First-principles data

Formula	Space group	Method	Result
Mg2Cu7Al12	No. 174	r2SCAN meta-GGA	plasma frequency ω_p 4.71 eV; square root of the mean-square Fermi velocity 7.20 ×10⁵ m/s; interconnect figure of merit ρλ 17.7 ×10⁻¹⁶ Ω m²; smallest principal plasma frequency 3.67 eV; largest principal value of ω_p 6.30 eV; resistivity scaling figure of merit ρλ for the best axis 10.6 ×10⁻¹⁶ Ω m²
ZrPd6Pt5	No. 71	r2SCAN meta-GGA	plasma frequency ω_p 3.49 eV; square root of the mean-square Fermi velocity 2.55 ×10⁵ m/s; interconnect figure of merit ρλ 12.5 ×10⁻¹⁶ Ω m²; smallest principal plasma frequency 3.06 eV; largest principal value of ω_p 4.02 eV; resistivity scaling figure of merit ρλ for the best axis 9.78 ×10⁻¹⁶ Ω m²
NbCuZnIn	No. 47	r2SCAN meta-GGA	plasma frequency ω_p 4.22 eV; square root of the mean-square Fermi velocity 5.36 ×10⁵ m/s; interconnect figure of merit ρλ 16.0 ×10⁻¹⁶ Ω m²; smallest principal plasma frequency 4.00 eV; largest principal value of ω_p 4.34 eV; resistivity scaling figure of merit ρλ for the best axis 15.0 ×10⁻¹⁶ Ω m²
NiBiAs	Pmn21	r2SCAN meta-GGA	plasma frequency ω_p 4.98 eV; square root of the mean-square Fermi velocity 6.36 ×10⁵ m/s; interconnect figure of merit ρλ 13.3 ×10⁻¹⁶ Ω m²; smallest principal plasma frequency 4.60 eV; largest principal value of ω_p 5.45 eV; resistivity scaling figure of merit ρλ for the best axis 11.3 ×10⁻¹⁶ Ω m²
InZrTe2	No. 160	r2SCAN+rVV10	plasma frequency ω_p 3.10 eV; square root of the mean-square Fermi velocity 4.23 ×10⁵ m/s; interconnect figure of merit ρλ 23.7 ×10⁻¹⁶ Ω m²; smallest principal plasma frequency 2.19 eV; largest principal value of ω_p 3.46 eV; resistivity scaling figure of merit ρλ for the best axis 19.4 ×10⁻¹⁶ Ω m²
Ta6RhSb	No. 200	r2SCAN meta-GGA	plasma frequency ω_p 2.54 eV; square root of the mean-square Fermi velocity 2.00 ×10⁵ m/s; interconnect figure of merit ρλ 18.3 ×10⁻¹⁶ Ω m²
LaNi2Sb2	P4/nmm	r2SCAN meta-GGA	plasma frequency ω_p 3.62 eV; square root of the mean-square Fermi velocity 4.95 ×10⁵ m/s; interconnect figure of merit ρλ 19.9 ×10⁻¹⁶ Ω m²; smallest principal plasma frequency 2.94 eV; largest principal value of ω_p 3.91 eV; resistivity scaling figure of merit ρλ for the best axis 16.7 ×10⁻¹⁶ Ω m²
InVI4	No. 12	r2SCAN+U+rVV10	plasma frequency ω_p 1.25 eV; square root of the mean-square Fermi velocity 3.09 ×10⁵ m/s; interconnect figure of merit ρλ 99.7 ×10⁻¹⁶ Ω m²; smallest principal plasma frequency 0.41 eV; largest principal value of ω_p 1.60 eV; resistivity scaling figure of merit ρλ for the best axis 61.8 ×10⁻¹⁶ Ω m²
Zr3Pt5	No. 123	r2SCAN meta-GGA	plasma frequency ω_p 4.15 eV; square root of the mean-square Fermi velocity 5.50 ×10⁵ m/s; interconnect figure of merit ρλ 16.3 ×10⁻¹⁶ Ω m²; smallest principal plasma frequency 3.26 eV; largest principal value of ω_p 4.52 eV; resistivity scaling figure of merit ρλ for the best axis 13.6 ×10⁻¹⁶ Ω m²
Y3In2Al2	C2/m	r2SCAN meta-GGA	plasma frequency ω_p 2.96 eV; square root of the mean-square Fermi velocity 3.49 ×10⁵ m/s; interconnect figure of merit ρλ 21.2 ×10⁻¹⁶ Ω m²; smallest principal plasma frequency 2.64 eV; largest principal value of ω_p 3.47 eV; resistivity scaling figure of merit ρλ for the best axis 15.7 ×10⁻¹⁶ Ω m²
RhPdCuIn	No. 216	r2SCAN meta-GGA	plasma frequency ω_p 5.23 eV; square root of the mean-square Fermi velocity 9.01 ×10⁵ m/s; interconnect figure of merit ρλ 16.1 ×10⁻¹⁶ Ω m²
Ba3CrS5	No. 193	r2SCAN meta-GGA	plasma frequency ω_p 2.60 eV; square root of the mean-square Fermi velocity 9.86 ×10⁵ m/s; interconnect figure of merit ρλ 71.3 ×10⁻¹⁶ Ω m²; smallest principal plasma frequency 0.02 eV; largest principal value of ω_p 4.51 eV; resistivity scaling figure of merit ρλ for the best axis 23.8 ×10⁻¹⁶ Ω m²
YFe2B2	No. 2	r2SCAN meta-GGA	plasma frequency ω_p 1.66 eV; square root of the mean-square Fermi velocity 1.65 ×10⁵ m/s; interconnect figure of merit ρλ 31.4 ×10⁻¹⁶ Ω m²; smallest principal plasma frequency 1.43 eV; largest principal value of ω_p 1.84 eV; resistivity scaling figure of merit ρλ for the best axis 26.0 ×10⁻¹⁶ Ω m²
Pd13Te2	No. 2	r2SCAN meta-GGA	plasma frequency ω_p 3.14 eV; square root of the mean-square Fermi velocity 3.04 ×10⁵ m/s; interconnect figure of merit ρλ 16.3 ×10⁻¹⁶ Ω m²; smallest principal plasma frequency 2.79 eV; largest principal value of ω_p 3.39 eV; resistivity scaling figure of merit ρλ for the best axis 14.6 ×10⁻¹⁶ Ω m²
Zr3Ga7	No. 12	r2SCAN meta-GGA	plasma frequency ω_p 4.18 eV; square root of the mean-square Fermi velocity 5.43 ×10⁵ m/s; interconnect figure of merit ρλ 16.9 ×10⁻¹⁶ Ω m²; smallest principal plasma frequency 3.91 eV; largest principal value of ω_p 4.37 eV; resistivity scaling figure of merit ρλ for the best axis 15.7 ×10⁻¹⁶ Ω m²
YbPdGe2	No. 71	r2SCAN meta-GGA	plasma frequency ω_p 2.76 eV; square root of the mean-square Fermi velocity 3.23 ×10⁵ m/s; interconnect figure of merit ρλ 22.7 ×10⁻¹⁶ Ω m²; smallest principal plasma frequency 1.85 eV; largest principal value of ω_p 3.79 eV; resistivity scaling figure of merit ρλ for the best axis 12.6 ×10⁻¹⁶ Ω m²